DFT results

In3Na3GeO8 (R-3m) by r2SCAN shifted to the HSE06 gap -> long-wavelength refractive index 1.81, electronic dielectric constant 3.29, n(589 nm) 1.85, birefringence Δn at long wavelengths 0.098, optical birefringence at 589 nm 0.106, Abbe's number 33